Simulation summary

According to RPBE ΔSCF on r2SCAN+rVV10 geometries, a surface Cu atom (bonded to H and 9 Cu; 0.1 Å above the adsorbate-free surface's top heavy atom) beside intact adsorbed SiHMe3 on clean Cu(111) (coverage 1.14 per nm²) (remark: its lab check passed, but had no case like this) has a core-level Cu 2p3/2 binding energy (from the Fermi level, calibrated to one measured line) of 932.81 eV and a core-level Cu 2p3/2 binding-energy shift (relative to the substrate's own line) of 0.00 eV.